Calculated properties

According to RPA on RPBE's orbitals, for r2SCAN+rVV10's lowest face, TlAgO2 (#166) has a RPA surface energy of 0.61 J m-2.